Calculated properties

According to RPBE on rescaled rev-vdW-DF2 geometries, one sulfur atom incorporated on the molybdenum sublattice of Mo3Si at 1.5 Å below the silicon-terminated (110) face (S displaced from the lattice site after relaxation) (remark: the same calculation in rev-vdW-DF2 missed its lab check on pure metals) has an E_sub (S from H2S(g) − H2(g), Mo to Mo(s)) of 0.97 eV and an impurity segregation energy, E(this site) − E(same site type 4.1 Å deep) of -1.21 eV.